First-principles data

Formula & Symmetry & Method & Remark & ΔH$_f$ [eV atom⁻¹] \\
\hline
Mg3Sn2Se2Te3 & C2/m & MACE-MPA-0 (machine-learned potential) & - & -0.70 \\
ZrTiMoPd & P4mm & RPA@r2SCAN & - & -0.38 \\
In$_3$AlN$_2$As$_2$ & No. 25 & DFT (LDA) & doubtful: it includes the strain energy of another functional's geometry & -0.16 \\
AcRuCoO$_6$ & No. 163 & DFT (r2SCAN) & - & -1.93 \\